Calculated properties

Q: What does WC give for tetragonal AlTi2BiO6 (#107)?
A: The net spin moment is 0.17 Bohr magnetons per atom.